Calculated properties

r²SCAN predicts that Mn10Pb3Sn3 (P-62m) has a density of 7.97 g/cm³, an energy above competing phases of 183 meV/atom, a cohesive energy of 3.02 eV/atom and a states at Fermi level of 0.58 per eV per atom.

r²SCAN gives a (01-15)-oriented surface of C2HfTi2 (R-3m) a surface energy of 2.04 J/m².

r2SCAN+U predicts that MgMnO6Ti2 (R3) has a largest atomic moment of 4.14 μB, a magnetisation of 0.00 T and a lead of parallel spins over the best other order of -3 meV per magnetic atom.

r²SCAN predicts that the (210) surface of PrB12 (Fm-3m) has a surface energy of 2.72 J/m².

r²SCAN predicts that Ag2GaInTe4 (I-4) has a density of 5.84 g/cm³, an energy above competing phases of 2 meV/atom and a cohesive energy of 2.86 eV/atom.

r²SCAN gives V3AsN (Cmcm) a density of 6.61 g/cm³, an energy above competing phases of 61 meV/atom, a cohesive energy of 5.18 eV/atom and a states at Fermi level of 0.60 per eV per atom.

r²SCAN gives a neutral copper monovacancy in BCu2GaSe4 (I-4) (Cu-rich growth conditions) a defect formation energy of 0.08 eV.

r2SCAN+rVV10 predicts that AsScTe (P4/nmm) has a mean surface energy of the equilibrium shape of 0.57 J/m², a share of the equilibrium shape on its main form of face of 45 %, a flatness of the equilibrium shape of 1.98, an elongation of the equilibrium shape of 1, a sphericity of the equilibrium shape of 0.85 and a formation energy of a 5 nm particle of -1.008 eV per atom.

r²SCAN gives Ba2MnRuO6 (R-3m) a bulk modulus of 118 GPa.

a fit to the RPA's screening (on r2SCAN's bands) predicts that As2Ba2O8Sr (R-3m) has an inverse range of the screening of 1.40 Å⁻¹.

r²SCAN gives a (101)-oriented surface of fct CoPt (remark: on (101), O next to Co, H to Pt) a barrier to splitting adsorbed H2O in r2SCAN of 0.77 eV, a barrier to splitting gaseous H2O in r2SCAN of 0.20 eV and a transition-state energy for splitting H2O in r2SCAN of 0.201 eV.

r²SCAN predicts that B4Hf3Nb (Amm2) has an energy of formation of -0.79 eV per atom.

r²SCAN gives AlGePo (R-3m) a bulk modulus of 23 GPa.

r²SCAN gives HfLi6N6Zr2 (P-31m) a volume of 10.0 Å³ per atom.

r²SCAN predicts that C3GeNb4 (P6_3/mmc) has a net moment of 0.00 μB per atom.

HSE predicts that Sb2AsS2 (C2/m) has a calculated least direct gap of 0.84 eV and a calculated band gap with spin-orbit coupling of 0.59 eV.

r2SCAN+U predicts that barium metavanadate (C222) has a volume of 15.8 Å³ per atom.

r²SCAN gives Be2S3Zn (Cc) a bulk modulus of 90 GPa.

r2SCAN+rVV10 gives In8N7Sr19 (Fm-3m) a shear modulus of 27 GPa and a Young's modulus of 66 GPa.

GGA-PBEsol predicts that the (11-20) surface of Cu5Ge (R32) has a surface energy of 1.30 J/m².

r2SCAN+rVV10 predicts that InS4Ta2 (Imm2) has a net moment of 0.00 μB per atom.

the study of doping limits (r2SCAN, against HSE06's band edges) gives lanthanum heptatantalate (P-6c2) a p-type doping limit above the valence-band top of 1.82 eV.

r2SCAN+D4 gives scandium oxysulphide (P6_3/mmc) a shear modulus of 77 GPa and a Young's modulus of 198 GPa.

r2SCAN0 gives BeCa7Mg24O32 (Cm) a volume of 10.2 Å³ per atom.